Compound	System	Theory	Sc–Br distance (bond broken in the reaction) [angstrom]	Sc-Br Mayer bond order (bond broken by the reaction)	H–Si distance (bond broken in the reaction) [angstrom]	H-Si Mayer bond order (bond broken by the reaction)	d(Sc–Si) for the bond formed by the reaction [angstrom]	Mayer bond order for the scandium–silicon bond established in the course of the reaction
reactant complex (RC) of the silylation ScBr3(g) + SiH2Cl2(g) → Sc(SiHCl2)Br2(g) + HBr(g)	singlet	ωB97X-D3(BJ)	2.44	0.99	1.47	0.95	3.55	0.02